Computed values

Compound & System & Functional & Smallest Cl–W–N bond angle [°] & Largest chlorine–tungsten–nitrogen bond angle [°] & Smallest Cl–W–O bond angle [°] & Largest chlorine–tungsten–oxygen bond angle [°] & Angle N-W-O [°] \\
\hline
gaseous WOCl4(NHMe2) & name: tetrachloro(dimethylamine)oxotungsten & ωB97X-D3(BJ) & 79 & 85 & 98 & 99 & 175 \\